Be2PN3 (Cmc21)
functional: r2SCAN+rVV10
cell volume per atom: 8 Å³ per atom

Zn2PdO4 (No. 91)
functional: r2SCAN meta-GGA
cell volume per atom: 11 Å³ per atom